Calculated properties

Compound; Case; Theory; Remark; Result
gaseous ReCl2; name: rhenium dichloride; B2GP-PLYP-D3(BJ)//ωB97X-D3(BJ); not checked against measurements; "VIE 9.36 eV; adiabatic ionization energy (AIE) 8.80 eV; EA_v 2.29 eV; adiabatic electron affinity 2.30 eV; anion VDE 2.34 eV"
gaseous SeMe; name: methylselenium; ωB97M-V//ωB97X-D3(BJ); not checked against measurements; "VIE 8.87 eV; adiabatic ionization energy (AIE) 8.85 eV; EA_v 1.63 eV; adiabatic electron affinity 1.65 eV; anion VDE 1.70 eV"
gaseous SrCp2; name: bis(cyclopentadienyl)strontium; ωB97M-V//ωB97X-D3(BJ); not checked against measurements; "VIE 8.02 eV; adiabatic ionization energy (AIE) 7.49 eV; adiabatic electron affinity 0.18 eV; anion VDE 0.30 eV"
gaseous Y(NH2)3; name: triamidoyttrium; B2GP-PLYP-D3(BJ)//ωB97X-D3(BJ); not checked against measurements; "VIE 8.48 eV; adiabatic ionization energy (AIE) 8.05 eV; adiabatic electron affinity 0.24 eV; anion VDE 0.51 eV"
gaseous TiMe; name: methyltitanium; ωB97M-V//ωB97X-D3(BJ); not checked against measurements; "VIE 6.29 eV; adiabatic ionization energy (AIE) 6.26 eV; EA_v 0.71 eV; adiabatic electron affinity 0.74 eV; anion VDE 0.75 eV"
gaseous HfClBr2; name: dibromochlorohafnium; B2GP-PLYP-D3(BJ)//ωB97X-D3(BJ); not checked against measurements; "VIE 7.82 eV; adiabatic ionization energy (AIE) 7.59 eV; EA_v 1.32 eV; adiabatic electron affinity 1.35 eV; anion VDE 1.45 eV"
gaseous W(tBu)Cl5; name: (tert-butyl)pentachlorotungsten; r²SCAN-D4//ωB97X-D3(BJ); not checked against measurements; "VIE 9.00 eV; adiabatic IP (cation undergoes rearrangement) 6.83 eV; EA_v 3.11 eV; adiabatic electron affinity 3.46 eV; anion VDE 3.56 eV"
gaseous AsFBr; name: bromofluoroarsenic; r²SCAN-D4//ωB97X-D3(BJ); not checked against measurements; "VIE 8.80 eV; adiabatic ionization energy (AIE) 8.71 eV; EA_v 1.20 eV"
gaseous Zn(OH)(iPr-amd); name: (N,N'-diisopropylacetamidinato)(hydroxo)zinc; ωB97M-V//ωB97X-D3(BJ); not checked against measurements; "VIE 7.63 eV; adiabatic ionization energy (AIE) 7.42 eV"
gaseous PtOF2; name: difluorooxoplatinum; PBE0-D3(BJ)//ωB97X-D3(BJ); not checked against measurements; "VIE 11.47 eV; adiabatic ionization energy (AIE) 10.86 eV; EA_v 3.21 eV; adiabatic electron affinity 3.72 eV; anion VDE 4.06 eV"
gaseous ZrCpF; name: (cyclopentadienyl)fluorozirconium; CCSD(T)//ωB97X-D3(BJ); not checked against measurements; "VIE 6.21 eV; adiabatic ionization energy (AIE) 6.15 eV; EA_v 0.52 eV"
gaseous Ge(OEt)3; name: triethoxogermanium; B2GP-PLYP-D3(BJ)//ωB97X-D3(BJ); not checked against measurements; "VIE 7.91 eV; adiabatic ionization energy (AIE) 6.64 eV; EA_v 1.52 eV; adiabatic electron affinity 2.55 eV; anion VDE 3.39 eV"
gaseous NbO2F; name: fluorodioxoniobium; r²SCAN-D4//ωB97X-D3(BJ); not checked against measurements; "VIE 10.85 eV; adiabatic ionization energy (AIE) 10.53 eV; EA_v 2.11 eV; adiabatic electron affinity 2.28 eV; anion VDE 2.38 eV"
gaseous PH(iPr); name: hydrido(isopropyl)phosphorus; ωB97M-V//ωB97X-D3(BJ); not checked against measurements; "VIE 8.47 eV; adiabatic IP (cation undergoes rearrangement) 7.65 eV; EA_v 0.96 eV; adiabatic electron affinity 1.05 eV; anion VDE 1.05 eV"
gaseous HfMeF; name: fluoro(methyl)hafnium; r²SCAN-D4//ωB97X-D3(BJ); "not checked against measurements; the spin-orbit correction may lower a closed shell slightly too much"; "VIE 7.04 eV; adiabatic ionization energy (AIE) 6.76 eV; EA_v 0.57 eV; adiabatic electron affinity 0.59 eV"
gaseous La(iPr-fmd)2; name: bis(N,N'-diisopropylformamidinato)lanthanum; B2GP-PLYP-D3(BJ)//ωB97X-D3(BJ); not checked against measurements; "VIE 4.16 eV; adiabatic ionization energy (AIE) 3.96 eV; adiabatic electron affinity 0.18 eV; anion VDE 0.27 eV"
gaseous InBr; name: indium monobromide; CCSD(T)//ωB97X-D3(BJ); not checked against measurements; "VIE 9.26 eV; adiabatic ionization energy (AIE) 9.26 eV; EA_v 0.41 eV; adiabatic electron affinity 0.54 eV; anion VDE 0.60 eV"
gaseous MgH; name: magnesium monohydride; CCSD(T)//ωB97X-D3(BJ); not checked against measurements; "VIE 6.93 eV; adiabatic ionization energy (AIE) 6.92 eV; EA_v 0.80 eV; adiabatic electron affinity 0.87 eV; anion VDE 0.91 eV"
gaseous Nb(NMe2)3; name: tris(dimethylamido)niobium; r²SCAN-D4//ωB97X-D3(BJ); not checked against measurements; "VIE 5.73 eV; adiabatic ionization energy (AIE) 4.96 eV"
gaseous Ta(NMe2)3; name: tris(dimethylamido)tantalum; PBE0-D3(BJ)//ωB97X-D3(BJ); not checked against measurements; "VIE 4.87 eV; adiabatic ionization energy (AIE) 4.81 eV"
gaseous Ge(O)H2; name: dihydridooxogermanium; r²SCAN-D4//ωB97X-D3(BJ); this method's mean absolute error is over its lab check's limit; VIE 10.00 eV
gaseous WBr5; name: tungsten pentabromide; CCSD(T)//ωB97X-D3(BJ); not checked against measurements; "VIE 8.27 eV; adiabatic ionization energy (AIE) 8.28 eV; EA_v 3.26 eV; adiabatic electron affinity 3.56 eV; anion VDE 3.59 eV"
gaseous SnH2I2; name: dihydridodiiodotin; ωB97M-V//ωB97X-D3(BJ); not checked against measurements; "VIE 9.50 eV; adiabatic ionization energy (AIE) 9.11 eV; adiabatic electron affinity 1.79 eV"
gaseous [CuBr]2; name: copper monobromide dimer; ωB97M-V//ωB97X-D3(BJ); -; VIE 9.16 eV
gaseous SiFClI2; name: chlorofluorodiiodosilane; CCSD(T)//ωB97X-D3(BJ); -; "VIE 9.87 eV; adiabatic ionization energy (AIE) 9.65 eV"
gaseous Mo(NtBu)2(NH2)2; name: diamidobis(tert-butylimido)molybdenum; ωB97M-V//ωB97X-D3(BJ); not checked against measurements; "VIE 8.03 eV; adiabatic ionization energy (AIE) 7.47 eV; adiabatic electron affinity 0.46 eV; anion VDE 1.76 eV"
gaseous MoSF3; name: trifluorosulfidomolybdenum; r²SCAN-D4//ωB97X-D3(BJ); not checked against measurements; "VIE 8.65 eV; adiabatic ionization energy (AIE) 8.37 eV; EA_v 1.79 eV; adiabatic electron affinity 2.40 eV; anion VDE 2.77 eV"
gaseous SiClBr; name: bromochlorosilylene; B2GP-PLYP-D3(BJ)//ωB97X-D3(BJ); -; "VIE 9.74 eV; adiabatic ionization energy (AIE) 9.31 eV"
gaseous SiH2(C2H4); name: (ethylene)dihydridosilicon; CCSD(T)//ωB97X-D3(BJ); not checked against measurements; "VIE 9.33 eV; adiabatic ionization energy (AIE) 8.47 eV"
gaseous P(CF3)3; name: tris(trifluoromethyl)phosphine; r²SCAN-D4//ωB97X-D3(BJ); this method's mean absolute error is over its lab check's limit; VIE 11.11 eV
gaseous SiH(OSiH3); name: hydrido(siloxo)silicon; B2GP-PLYP-D3(BJ)//ωB97X-D3(BJ); not checked against measurements; "VIE 8.88 eV; adiabatic ionization energy (AIE) 8.24 eV; EA_v 0.37 eV; adiabatic electron affinity 0.63 eV; anion VDE 0.86 eV"
gaseous Sn(nBu)Cl3; name: butyltrichlorotin; PBE0-D3(BJ)//ωB97X-D3(BJ); not checked against measurements; "VIE 10.25 eV; adiabatic ionization energy (AIE) 9.58 eV; EA_v 0.32 eV; adiabatic electron affinity 1.74 eV; anion VDE 3.15 eV"